{"formula": "Li2HgSiSe4", "sg": "I-42m, no. 121", "xc": "r²SCAN+rVV10", "remark": "with most of the surface rearranged", "share of the equilibrium shape on {001} [%]": 4}